β-silicon nitride, silver in an interstitial position, in the q = +1 charge state by r2SCAN meta-GGA (remark: such values missed their lab check) => N 1s binding-energy shift from the defect-free crystal in the initial-state approximation (average of 3 atoms 2.4 Å from the defect center) 1.03 eV, N 1s binding-energy shift from the defect-free crystal in the initial-state approximation (average of 6 atoms 2.8 Å from the defect center) 0.67 eV